With rev-vdW-DF2, we obtain for CH3NH2 adsorbed on the Al/Rh termination of RhAl(110) (remark: this method missed its lab check) a surface binding energy of the adsorbate, Eb (negative if bound) of -1.07 eV and an E_form (ref. CH4(g), NH3(g), H2(g)) of -0.03 eV.

With r2SCAN+rVV10, we obtain for the reaction O-H* + acetone → O-(acetone·H)* on amorphous Al2O3 with 7.2×10¹⁴ OH/cm² (cell footprint 1.11 nm²) (remark: includes a surface proton's move; one patch of a glass that a learned potential made; the slab has a lower form) a length of the new H-O bond in the product of 1.02 Å and a length of the new C-O bond in the product of 1.57 Å.

With r2SCAN+rVV10, we obtain for the reaction Ge2H6(g) → GeH3* + GeH3* (dissociative adsorption; the two halves go to facing atoms of two dimer rows) at whichever two nearby dimer atoms give the lowest path (bare Si and bare Si) on bare Si(001)(2×1) in a four-dimer periodic model (cell cross-section 1.18 nm² parallel to the surface) (remark: not checked against measurements; a state with two lone dangling bonds may have a lower, spin-polarized form; its electronic state is in doubt) a product energy referenced to the separated reactants of -2.27 eV.

Calculations on a Ga atom (neighbours O at 1.81, 1.84, 1.85 and 1.86 Å; nearest metal Ga at 2.84 Å; 2.88 Å from the defect) at interstitial H (charge 0; as unbonded H; nearest metals Ga at 2.2 Å, Ga at 2.9 Å, Ga at 3.0 Å, Ga at 3.1 Å and Ga at 3.1 Å) in indium gallium oxide (amorphous, 1 In per 5 Ga) with HSE06 on r2SCAN geometries (remark: a learned potential made the glass; this form is never the stable one in HSE06) yield a s-projected atomic spin population (PAW sphere) of -0.001 electrons, an α minus β p-electron population in the atom's PAW sphere of -0.001 electrons and a spin-up minus spin-down d occupation in the atom's PAW sphere of 0.000 electrons.